1. bare W(110) versus amorphous Si3N4 with surface densities of 4.3 nm⁻² NH2 and 4.3 nm⁻² NH, initial uptake of HfI4 after the inhibitor acetic acid (100 Pa; a full layer wherever it stays), at 10 Pa precursor: transition-state theory on r2SCAN+rVV10 (no better than guessing on published processes) (remark: this method missed its lab check on sticking probabilities; first steps on ideal surfaces, not a film's selectivity; one patch of a glass that a learned potential made; the slab has a lower form; this approach missed its lab check on selectivity; uptake on Si3N4 may be too low; uptake on W(110) may be too low) log10 of the uptake rate ratio of W(110) to Si3N4 at 250 °C -31.8, log10 of the uptake rate ratio of W(110) to Si3N4 at 350 °C -26.6